Simulation summary

Formula	Space group	System	Method	Result	lab value
MgGa2P2	R-3m	on the lattice of MgGa2As2	GGA-PBE	mean density of states in a window of roughly ±0.2 eV centred on EF 0.100 states/eV per atom	-
Pd	Fm-3m	-	DFT-LDA	mean density of states in a window of roughly ±0.2 eV centred on EF 2.055 states/eV per atom; mean carrier speed at the Fermi energy 3.065 10⁵ m/s; arithmetic mean of the Voigt and Reuss shear moduli 62.66 GPa; E_VRH 172.0 GPa; elastic stiffness constant C11 271.9 GPa; elastic stiffness constant C12 200.8 GPa	shear modulus 46.1 GPa (fcc), Young's modulus 115 GPa, C11 222.13 GPa (single crystal, 293 K, ultrasonic), C12 176.04 GPa (fcc, single crystal, 300 K, adiabatic)